Computed values

formula, space group, theory, specific isochoric heat capacity cv at T = 298 K [J/(g K)]
LiTbO2, Pnma, DFT (r2SCAN), 0.398
ZnCl2, P42/nmc, r²SCAN+rVV10, 0.509
Zr2FeNiSb2, R3m, DFT (r2SCAN), 0.258
BaCd2P2, P-3m1, r²SCAN+rVV10, 0.278
RbSm3F10, Fm-3m, DFT (r2SCAN), 0.425
Ni2FeSbO6, R3, r²SCAN+U, 0.482
CoV3O8, P1, r²SCAN+U, 0.646
cotunnite-type PbBr2, -, r²SCAN+rVV10, 0.201
Sr2V2O7, C2/m, DFT (r2SCAN), 0.533
Y3InO6, Cmc21, DFT (r2SCAN), 0.421
Mg2GaO2(BO3), Pbam, DFT (r2SCAN), 0.710
MgGa2SnAs4, I-42m, r²SCAN+rVV10, 0.319
Ti(AsO4)F, C2/c, DFT (r2SCAN), 0.617
Ba4Co6F19, C2, r²SCAN+U, 0.509
LiBiF4, I41/a, DFT (r2SCAN), 0.447
Li2HgGeSe4, I-42m, r²SCAN+rVV10, 0.302
PtTiO4, I41md, DFT (r2SCAN), 0.353
Sr2OTe, P4/nmm, r²SCAN+rVV10, 0.291
BaNb2O6, C2221, DFT (r2SCAN), 0.415
KHC2O4, P21/c, r²SCAN+rVV10, 0.873
Ca2Mg2As2O, I4/mmm, DFT (r2SCAN), 0.533
MgAl2Te4, I-4, r²SCAN+rVV10, 0.275
CsLaCdTe3, Cmcm, r²SCAN+rVV10, 0.192
dolomite-type SrSn(BO3)2, -, DFT (r2SCAN), 0.492